Calculated properties

r²SCAN+rVV10 gives the (0001) facet of Ge₃As₂Te₆ (R3̄m, no. 166) an E_vac − E_VBM of 4.6 eV.

r²SCAN gives the (001) facet of CsCuSe₄ (P2₁2₁2₁, no. 19) an E_vac − E_VBM of 3.9 eV.

r²SCAN gives the (0001) facet of Sc₆IrO₁₂ (R3̄, no. 148) an E_vac − E_VBM of 6.3 eV.

r²SCAN predicts that the (112̄4) facet of CaCuSb (P6₃/mmc, no. 194) has an E_vac − E_VBM of 3.9 eV.

r²SCAN gives the (102) facet of Cd₃BeSe₄ (I4̄2m, no. 121) an E_vac − E_VBM of 6.0 eV.

r²SCAN gives the (101̄0) facet of greenockite (cadmium sulphide) an E_vac − E_VBM of 6.2 eV. Measurements on CdS (P63mc) find an ionisation energy of 7.21 eV.

r²SCAN+D4 predicts that the (001) facet of HfTeSe (P2₁/m, no. 11) has an E_vac − E_VBM of 5.1 eV.

r²SCAN predicts that the (010) facet of ScSeF (Cmcm, no. 63) has an E_vac − E_VBM of 5.5 eV.

r²SCAN+U predicts that the (121̄) facet of MnFeO(BO₃) (Pnma, no. 62) has an E_vac − E_VBM of 5.1 eV.

r²SCAN+rVV10 gives the (100) facet of Rb₂Pb₂Te₃ (I2₁3, no. 199) an E_vac − E_VBM of 4.6 eV.

r²SCAN+rVV10 predicts that the (001) facet of thallium cadmium chloride (Pnma, no. 62) has an E_vac − E_VBM of 6.6 eV.

r²SCAN+U+rVV10 gives the (101) facet of Ba₂CuScO₄ (P4/mmm, no. 123) an E_vac − E_VBM of 3.5 eV.